- substitutional Al on an Hf site near the amorphous HfO2/amorphous Al2O3 interface, 1.1 Å from interface 2 in a-HfO2, coordinated by 6 O: hybrid DFT (HSE06) (remark: one site in one model; a metastable level; this method missed its lab check; includes rebonding) unrelaxed trap level (0 → -1, initial-state geometry) above the valence band top of amorphous HfO2 3.01 eV, Franck-Condon shift in the final state of the 0 → -1 charge transition 1.95 eV, ΔQ (0/-1) 5.8 amu^½ Å
- O interstitial near the amorphous HfO2/amorphous SiO2 interface, depth 5.0 Å in amorphous SiO2 measured from interface 1, bonds to 1 O and 1 Si in the 0 charge state and to 2 Si in the -2 state: hybrid DFT (HSE06) (remark: one site in one model; a metastable level; this method missed its lab check; includes rebonding) unrelaxed trap level (-1 → 0, initial-state geometry) above the valence band top of amorphous HfO2 0.26 eV, Franck-Condon shift in the final state of the -1 → 0 charge transition 3.27 eV, ΔQ (0/-1) 5.7 amu^½ Å